First-principles data

methylated a-SiO2 (SiOCH model) with 2.8 Si-CH3 and 1.4 OH per nm², (diethylamino)trimethylsilane adsorbed, 1.45 nm² supercell / r²SCAN+rVV10 (remark: not checked against measurements; one patch of a glass that a learned potential made; the slab may have a lower form) / ΔE_ads for the molecularly adsorbed state (negative = stable): -0.89 eV